Simulation summary

r2SCAN meta-GGA run on Ba2Pt4ZnGe3 in P-4m2 finished: principal EFG component V_zz at the Ba site = 2.65 ×10²¹ V/m², η_Q(Ba) = 0.96, size of the Ba NMR quadrupolar coupling C_Q = 15.1 MHz, maximum barium nuclear quadrupole resonance (NQR) frequency = 8.66 MHz, principal EFG component V_zz at the Zn site = 3.67 ×10²¹ V/m², η_Q(Zn) = 0.00
r2SCAN meta-GGA run on BaNiP in P21/c finished: nearest-neighbour Ni–P distance = 2.17 angstrom, nearest-neighbour Ba–P distance = 3.28 angstrom